Simulation summary

(112̄0) Sc₂PBi surface in P6₃/mmc, 5.7 Å thick layer by HSEsol+SOC → calculated band gap 0.2 eV
(112̄0) PbSn₂Se₂Te surface in P3m1, 4.3 Å thick layer by hybrid DFT (HSE06) → calculated band gap 1.7 eV
Fr₈Hg₂As₃P in Pm by DFT (PBEsol) (remark: doubtful: the cell isn't fully relaxed) → calculated band gap 0.2 eV
Li₂NiO₂, film with its surfaces parallel to the (0001) planes, ≈10 Å thick, Li → Ag substitution at the outermost Li sites by DFT (r2SCAN) → calculated band gap 0.0 eV
La2RhSn4 in Amm2, (010) surface, 11.5 Å film by HISS → calculated band gap 0.0 eV
Pb₆S₅ in C2/m by HSE03 → calculated band gap 0.0 eV
Fe₂Co₃Ni₂, film with its surfaces parallel to the (100) planes, thickness: approx. 8 Å, indexing: ordered cell, substitution: Ru for outermost Fe by HSEsol → calculated band gap 0.0 eV
K₂LiSb in Cmcm by r²SCANh → calculated band gap 1.6 eV